Relaxed structures from a DFT study of the reaction CBr4(g) → CBr3* + Br* (dissociative adsorption; CBr3 goes to the N atom and Br to the Al atom) at two bonded surface atoms (bare Al and bare N) on clean AlN(11-20)

They can include metastable forms, forms that only their symmetry keeps from distorting, and reference structures, such as a clean host or a free molecule. Many lattices were held, and may come from another functional. Learned potentials proposed many of the starting structures, and made any amorphous part.

A slab (40 Al, 4 Br, 1 C, 16 H and 40 N atoms), relaxed in r2SCAN+rVV10 with the first 32 atoms held:
101
Lattice="10.7519 0 0 0 9.9456 0 0 0 25" pbc="T T F"
H 3.729 1.994 6
H 9.105 1.994 6
H 1.647 4.48 6
H 7.022 4.48 6
H 3.729 6.966 6
H 9.105 6.966 6
H 1.647 9.453 6
H 7.022 9.453 6
H 1.376 2.213 6.469
H 6.752 2.213 6.469
H 4 4.699 6.469
H 9.376 4.699 6.469
H 1.376 7.186 6.469
H 6.752 7.186 6.469
H 4 9.672 6.469
H 9.376 9.672 6.469
Al 0.896 0 7.3
Al 6.272 0 7.3
N 0.896 1.898 7.3
N 6.272 1.898 7.3
Al 4.48 2.486 7.3
Al 9.856 2.486 7.3
N 4.48 4.385 7.3
N 9.856 4.385 7.3
Al 0.896 4.973 7.3
Al 6.272 4.973 7.3
N 0.896 6.871 7.3
N 6.272 6.871 7.3
Al 4.48 7.459 7.3
Al 9.856 7.459 7.3
N 4.48 9.357 7.3
N 9.856 9.357 7.3
Al 3.56 0.021 8.848
Al 8.935 0.023 8.844
Al 1.816 2.511 8.846
Al 7.193 2.51 8.844
Al 3.559 4.998 8.842
Al 8.938 4.998 8.843
Al 1.817 7.482 8.845
Al 7.19 7.482 8.845
N 3.597 1.909 8.864
N 8.975 1.911 8.862
N 1.777 4.398 8.864
N 7.157 4.397 8.858
N 3.599 6.887 8.865
N 8.972 6.885 8.86
N 1.777 9.372 8.864
N 7.152 9.371 8.863
Al 0.884 0.015 10.396
Al 6.257 0.018 10.393
N 0.912 1.916 10.403
N 6.286 1.916 10.393
Al 4.491 2.502 10.394
Al 9.869 2.509 10.389
N 4.467 4.4 10.383
N 9.847 4.405 10.387
Al 0.889 4.995 10.403
Al 6.263 4.989 10.387
N 0.911 6.894 10.39
N 6.283 6.888 10.389
Al 4.489 7.476 10.406
Al 9.868 7.478 10.388
N 4.463 9.377 10.402
N 9.841 9.377 10.392
N 7.184 4.382 11.942
N 8.955 6.883 11.946
Al 8.94 0.001 11.989
N 3.588 1.894 11.97
N 8.968 1.895 11.953
Al 1.814 2.505 11.987
Al 7.188 2.488 11.989
N 1.791 4.393 11.963
Al 3.574 4.985 11.977
Al 8.959 4.989 11.984
N 3.584 6.878 11.966
Al 1.799 7.459 11.997
Al 7.174 7.469 11.987
N 1.783 9.367 11.97
N 7.16 9.363 11.956
Al 3.57 9.937 12.009
Al 0.729 0.108 13.324
Al 6.106 0.089 13.323
Al 4.661 2.601 13.303
Al 9.994 2.609 13.307
Al 6.147 5.091 13.295
Al 10.004 7.568 13.305
N 4.518 4.37 13.441
Al 0.768 5.065 13.384
Al 4.614 7.516 13.388
N 0.895 1.894 13.509
N 6.283 1.86 13.484
N 9.852 4.371 13.475
N 0.876 6.85 13.471
N 6.289 6.854 13.48
N 4.472 9.309 13.506
N 9.846 9.342 13.487
Br 2.003 3.789 15.355
Br 3.33 6.914 15.71
C 3.055 5.104 16.507
Br 4.755 4.29 16.902
Br 2.045 5.389 18.127

A slab (40 Al, 4 Br, 1 C, 16 H and 40 N atoms), relaxed in r2SCAN+rVV10 with the first 32 atoms held:
101
Lattice="10.7519 0 0 0 9.9456 0 0 0 25" pbc="T T F"
H 3.729 1.994 6
H 9.105 1.994 6
H 1.647 4.48 6
H 7.022 4.48 6
H 3.729 6.966 6
H 9.105 6.966 6
H 1.647 9.453 6
H 7.022 9.453 6
H 1.376 2.213 6.469
H 6.752 2.213 6.469
H 4 4.699 6.469
H 9.376 4.699 6.469
H 1.376 7.186 6.469
H 6.752 7.186 6.469
H 4 9.672 6.469
H 9.376 9.672 6.469
Al 0.896 0 7.3
Al 6.272 0 7.3
N 0.896 1.898 7.3
N 6.272 1.898 7.3
Al 4.48 2.486 7.3
Al 9.856 2.486 7.3
N 4.48 4.385 7.3
N 9.856 4.385 7.3
Al 0.896 4.973 7.3
Al 6.272 4.973 7.3
N 0.896 6.871 7.3
N 6.272 6.871 7.3
Al 4.48 7.459 7.3
Al 9.856 7.459 7.3
N 4.48 9.357 7.3
N 9.856 9.357 7.3
Al 3.56 0.025 8.847
Al 8.935 0.023 8.844
Al 1.818 2.511 8.844
Al 7.191 2.51 8.844
Al 3.559 4.996 8.843
Al 8.938 4.996 8.844
Al 1.816 7.481 8.848
Al 7.192 7.482 8.844
N 3.599 1.912 8.866
N 8.973 1.91 8.859
N 1.778 4.399 8.863
N 7.157 4.398 8.858
N 3.598 6.885 8.864
N 8.975 6.884 8.863
N 1.778 9.368 8.863
N 7.152 9.37 8.863
Al 0.885 0.016 10.393
Al 6.257 0.022 10.391
N 0.911 1.914 10.389
N 6.282 1.918 10.388
Al 4.488 2.506 10.406
Al 9.867 2.502 10.389
N 4.467 4.405 10.385
N 9.847 4.401 10.387
Al 0.889 4.987 10.401
Al 6.261 4.99 10.387
N 0.913 6.889 10.402
N 6.285 6.89 10.392
Al 4.491 7.477 10.396
Al 9.87 7.477 10.392
N 4.462 9.376 10.402
N 9.841 9.375 10.393
N 8.952 1.896 11.945
N 7.178 4.394 11.943
Al 3.564 0.014 11.999
Al 8.935 0.003 11.989
N 3.587 1.905 11.973
Al 1.806 2.492 11.988
Al 7.173 2.498 11.987
N 1.795 4.387 11.961
Al 3.58 4.974 11.986
Al 8.956 4.977 11.984
N 3.59 6.878 11.968
N 8.965 6.872 11.953
Al 1.809 7.457 12.002
Al 7.186 7.464 11.988
N 1.786 9.354 11.966
N 7.157 9.357 11.955
Al 0.713 0.109 13.3
Al 6.117 0.118 13.314
Al 9.991 2.596 13.302
Al 6.132 5.086 13.298
Al 4.648 7.569 13.322
Al 10.005 7.553 13.319
Al 4.622 2.585 13.382
N 4.511 4.368 13.45
Al 0.761 5.032 13.365
N 0.87 1.874 13.465
N 6.281 1.88 13.477
N 9.846 4.362 13.478
N 0.89 6.829 13.495
N 6.286 6.857 13.488
N 4.472 9.345 13.51
N 9.841 9.321 13.484
Br 3.414 1.925 15.61
Br 2.158 5.079 15.588
C 3.165 3.634 16.599
Br 4.887 4.365 17.053
Br 2.154 3.198 18.182

A slab (40 Al, 4 Br, 1 C, 16 H and 40 N atoms), relaxed in r2SCAN+rVV10 with the first 32 atoms held:
101
Lattice="10.7519 0 0 0 9.9456 0 0 0 25" pbc="T T F"
H 3.729 1.994 6
H 9.105 1.994 6
H 1.647 4.48 6
H 7.022 4.48 6
H 3.729 6.966 6
H 9.105 6.966 6
H 1.647 9.453 6
H 7.022 9.453 6
H 1.376 2.213 6.469
H 6.752 2.213 6.469
H 4 4.699 6.469
H 9.376 4.699 6.469
H 1.376 7.186 6.469
H 6.752 7.186 6.469
H 4 9.672 6.469
H 9.376 9.672 6.469
Al 0.896 0 7.3
Al 6.272 0 7.3
N 0.896 1.898 7.3
N 6.272 1.898 7.3
Al 4.48 2.486 7.3
Al 9.856 2.486 7.3
N 4.48 4.385 7.3
N 9.856 4.385 7.3
Al 0.896 4.973 7.3
Al 6.272 4.973 7.3
N 0.896 6.871 7.3
N 6.272 6.871 7.3
Al 4.48 7.459 7.3
Al 9.856 7.459 7.3
N 4.48 9.357 7.3
N 9.856 9.357 7.3
Al 3.559 0.026 8.847
Al 8.933 0.023 8.839
Al 1.818 2.513 8.843
Al 7.188 2.514 8.844
Al 8.927 4.997 8.833
Al 1.818 7.48 8.842
Al 7.189 7.482 8.835
N 3.603 1.919 8.877
N 8.968 1.909 8.853
N 1.785 4.399 8.866
N 7.14 4.401 8.879
Al 3.565 4.994 8.857
N 3.602 6.881 8.875
N 8.969 6.884 8.852
N 1.782 9.37 8.857
N 7.151 9.37 8.856
Al 0.887 0.019 10.387
Al 6.257 0.023 10.381
N 0.914 1.919 10.384
N 6.279 1.92 10.385
Al 4.491 2.495 10.424
Al 9.866 2.498 10.381
N 9.843 4.394 10.359
Al 0.883 4.986 10.402
Al 6.264 4.998 10.436
N 0.912 6.883 10.379
N 6.272 6.886 10.362
Al 4.49 7.481 10.413
Al 9.869 7.473 10.38
N 4.459 9.381 10.402
N 9.848 9.373 10.377
N 4.468 4.398 10.452
N 8.95 1.892 11.929
Al 8.961 4.965 11.946
N 8.94 6.859 11.918
Al 7.165 7.459 11.938
N 7.169 9.348 11.916
N 1.79 9.356 11.946
Al 8.94 0.001 11.968
N 3.58 1.912 12.004
Al 1.783 2.489 11.999
Al 7.179 2.49 11.98
N 1.8 4.391 11.971
N 7.146 4.383 12
Al 3.534 5.02 11.954
N 3.582 6.88 12
Al 1.783 7.466 11.988
Al 3.562 9.94 12.003
Al 0.703 0.064 13.301
Al 6.15 0.063 13.293
Al 9.995 2.581 13.294
Al 9.973 7.551 13.292
N 0.861 1.824 13.445
N 6.292 1.837 13.444
N 9.872 4.347 13.394
Al 0.755 5.082 13.39
N 0.86 6.876 13.446
N 6.254 6.864 13.399
Al 4.616 7.563 13.406
Al 4.606 2.371 13.457
N 9.809 9.319 13.467
N 4.484 9.361 13.504
Al 6.533 5.117 13.603
N 4.328 4.303 13.685
C 3.879 4.456 14.903
Br 1.745 4.248 15.424
Br 7.412 4.542 15.638
Br 4.143 6.267 15.781
Br 4.428 2.869 16.086

A slab (40 Al, 4 Br, 1 C, 16 H and 40 N atoms), relaxed in r2SCAN+rVV10 with the first 32 atoms held:
101
Lattice="10.7519 0 0 0 9.9456 0 0 0 25" pbc="T T F"
H 3.729 1.994 6
H 9.105 1.994 6
H 1.647 4.48 6
H 7.022 4.48 6
H 3.729 6.966 6
H 9.105 6.966 6
H 1.647 9.453 6
H 7.022 9.453 6
H 1.376 2.213 6.469
H 6.752 2.213 6.469
H 4 4.699 6.469
H 9.376 4.699 6.469
H 1.376 7.186 6.469
H 6.752 7.186 6.469
H 4 9.672 6.469
H 9.376 9.672 6.469
Al 0.896 0 7.3
Al 6.272 0 7.3
N 0.896 1.898 7.3
N 6.272 1.898 7.3
Al 4.48 2.486 7.3
Al 9.856 2.486 7.3
N 4.48 4.385 7.3
N 9.856 4.385 7.3
Al 0.896 4.973 7.3
Al 6.272 4.973 7.3
N 0.896 6.871 7.3
N 6.272 6.871 7.3
Al 4.48 7.459 7.3
Al 9.856 7.459 7.3
N 4.48 9.357 7.3
N 9.856 9.357 7.3
Al 3.56 0.021 8.848
Al 8.935 0.023 8.844
Al 1.816 2.511 8.846
Al 7.193 2.51 8.844
Al 3.559 4.998 8.842
Al 8.938 4.998 8.843
Al 1.817 7.483 8.844
Al 7.19 7.482 8.845
N 3.597 1.909 8.864
N 8.975 1.911 8.862
N 1.777 4.398 8.864
N 7.157 4.397 8.858
N 3.599 6.887 8.865
N 8.972 6.885 8.86
N 1.777 9.372 8.864
N 7.152 9.371 8.863
Al 0.884 0.015 10.396
Al 6.257 0.018 10.393
N 0.912 1.916 10.403
N 6.286 1.916 10.393
Al 4.491 2.502 10.394
Al 9.869 2.509 10.389
N 4.467 4.4 10.384
N 9.847 4.405 10.387
Al 0.889 4.995 10.403
Al 6.263 4.989 10.387
N 0.911 6.894 10.39
N 6.283 6.888 10.389
Al 4.488 7.476 10.406
Al 9.868 7.478 10.388
N 4.462 9.377 10.402
N 9.841 9.377 10.392
N 7.183 4.382 11.942
N 8.955 6.883 11.946
Al 8.94 0.001 11.989
N 3.587 1.894 11.97
N 8.968 1.895 11.953
Al 1.814 2.505 11.987
Al 7.188 2.488 11.989
N 1.791 4.393 11.963
Al 3.574 4.985 11.978
Al 8.958 4.989 11.984
N 3.584 6.878 11.966
Al 1.799 7.459 11.996
Al 7.174 7.468 11.986
N 1.783 9.367 11.971
N 7.159 9.362 11.956
Al 3.57 9.937 12.009
Al 0.729 0.108 13.324
Al 6.107 0.089 13.323
Al 4.661 2.601 13.303
Al 9.994 2.609 13.307
Al 6.146 5.091 13.294
Al 10.004 7.568 13.304
N 4.517 4.37 13.443
Al 0.767 5.065 13.384
Al 4.614 7.515 13.388
N 0.895 1.895 13.51
N 6.283 1.86 13.484
N 9.852 4.371 13.475
N 0.876 6.85 13.471
N 6.289 6.854 13.48
N 4.472 9.309 13.505
N 9.846 9.342 13.487
Br 1.995 3.797 15.358
Br 3.33 6.923 15.706
C 3.04 5.117 16.51
Br 4.734 4.299 16.922
Br 2.018 5.421 18.119

A slab (40 Al, 4 Br, 1 C, 16 H and 40 N atoms), relaxed in r2SCAN+rVV10 with the first 32 atoms held:
101
Lattice="10.7519 0 0 0 9.9456 0 0 0 25" pbc="T T F"
H 3.729 1.994 6
H 9.105 1.994 6
H 1.647 4.48 6
H 7.022 4.48 6
H 3.729 6.966 6
H 9.105 6.966 6
H 1.647 9.453 6
H 7.022 9.453 6
H 1.376 2.213 6.469
H 6.752 2.213 6.469
H 4 4.699 6.469
H 9.376 4.699 6.469
H 1.376 7.186 6.469
H 6.752 7.186 6.469
H 4 9.672 6.469
H 9.376 9.672 6.469
Al 0.896 0 7.3
Al 6.272 0 7.3
N 0.896 1.898 7.3
N 6.272 1.898 7.3
Al 4.48 2.486 7.3
Al 9.856 2.486 7.3
N 4.48 4.385 7.3
N 9.856 4.385 7.3
Al 0.896 4.973 7.3
Al 6.272 4.973 7.3
N 0.896 6.871 7.3
N 6.272 6.871 7.3
Al 4.48 7.459 7.3
Al 9.856 7.459 7.3
N 4.48 9.357 7.3
N 9.856 9.357 7.3
Al 3.56 0.025 8.847
Al 8.935 0.024 8.844
Al 1.818 2.511 8.844
Al 7.191 2.51 8.844
Al 3.559 4.996 8.843
Al 8.938 4.996 8.844
Al 1.816 7.481 8.847
Al 7.192 7.483 8.845
N 3.599 1.912 8.866
N 8.972 1.91 8.86
N 1.778 4.399 8.863
N 7.156 4.398 8.858
N 3.598 6.885 8.864
N 8.975 6.884 8.863
N 1.778 9.369 8.863
N 7.152 9.37 8.863
Al 0.884 0.016 10.392
Al 6.257 0.022 10.391
N 0.911 1.914 10.39
N 6.282 1.919 10.389
Al 4.488 2.506 10.407
Al 9.867 2.502 10.389
N 4.467 4.405 10.385
N 9.847 4.401 10.387
Al 0.889 4.987 10.401
Al 6.261 4.99 10.387
N 0.913 6.889 10.401
N 6.285 6.89 10.392
Al 4.491 7.477 10.396
Al 9.87 7.477 10.392
N 4.462 9.377 10.402
N 9.841 9.375 10.393
N 8.951 1.897 11.946
N 7.178 4.394 11.943
Al 3.564 0.014 12
Al 8.935 0.003 11.989
N 3.587 1.905 11.974
Al 1.806 2.492 11.989
Al 7.173 2.498 11.988
N 1.794 4.387 11.96
Al 3.58 4.974 11.986
Al 8.956 4.977 11.984
N 3.59 6.878 11.968
N 8.965 6.873 11.953
Al 1.809 7.458 12.001
Al 7.186 7.465 11.988
N 1.786 9.355 11.966
N 7.157 9.357 11.956
Al 0.713 0.109 13.3
Al 6.117 0.118 13.314
Al 9.992 2.596 13.302
Al 6.132 5.086 13.298
Al 4.648 7.569 13.322
Al 10.005 7.554 13.319
Al 4.621 2.585 13.383
N 4.511 4.369 13.449
Al 0.76 5.034 13.363
N 0.871 1.874 13.466
N 6.281 1.881 13.478
N 9.846 4.362 13.478
N 0.89 6.83 13.494
N 6.286 6.857 13.488
N 4.472 9.345 13.509
N 9.84 9.322 13.484
Br 3.412 1.957 15.623
Br 2.168 5.109 15.582
C 3.176 3.674 16.601
Br 4.903 4.405 17.041
Br 2.172 3.257 18.191
